CuAu-I ordered InGaAs2 (P-4m2), Be on Ga's site next to Si on In's site, In and Ga in alternate (001) planes (the real alloy is mostly random), charge 0, atom: Be with 4 As at 2.29 to 2.41 Å, part of the defect | r²SCAN ΔSCF (remark: such values missed their lab check, which had only other elements; one k-point can split like atoms by about 0.3 eV; functionals differ on Be's initial-state shifts) | initial-state contribution to the Be 1s core-level shift relative to substitutional Be on the Ga site in charge state -1: 0.31 eV | final-state contribution to the Be 1s core-level shift relative to Be on the Ga site in charge state -1: 0.02 eV
gallium nitride (GaN), Sn replacing Ga adjacent to Be replacing Ga, charge 0, atom: Be with 4 N at 1.79 to 1.86 Å, part of the defect | r²SCAN ΔSCF (remark: such values missed their lab check, which had only other elements; functionals differ on Be's initial-state shifts) | initial-state contribution to the Be 1s core-level shift relative to substitutional Be on the Ga site in charge state -1: 0.43 eV | final-state contribution to the Be 1s core-level shift relative to Be on the Ga site in charge state -1: 0.02 eV